Formula  Space group  System  Method  Volume [Å³/atom]
cubic Y2CuGa  Fm-3m  -  r2SCAN  22.0
monoclinic InGaS2  P2_1/m  +0.8% biaxial strain parallel to (010)  LDA  25.7